{"formula": "TiAl2", "sg": "Cmmm", "case": "Mo substituting for Al (site 1 of 3), 1 in 24", "xc": "r2SCAN", "electronic density of states near the Fermi level (within about 0.4 eV) [states/eV per atom]": 0.486}